Simulation summary

Zr2Ir3Ge (R-3m, no. 166) by r2SCAN → plasma frequency 4.45 eV, rms Fermi velocity 5.25 ×10⁵ m/s, resistivity times mean free path 13.6 ×10⁻¹⁶ Ω m², lowest plasma frequency 3.77 eV, highest plasma frequency 5.57 eV, resistivity times mean free path along best axis 9.71 ×10⁻¹⁶ Ω m²
IrIn6Bi2 (Amm2, no. 38) by r²SCAN+rVV10 → plasma frequency 4.26 eV, rms Fermi velocity 6.45 ×10⁵ m/s, resistivity times mean free path 19.2 ×10⁻¹⁶ Ω m², lowest plasma frequency 2.88 eV, highest plasma frequency 5.25 eV, resistivity times mean free path along best axis 14.0 ×10⁻¹⁶ Ω m²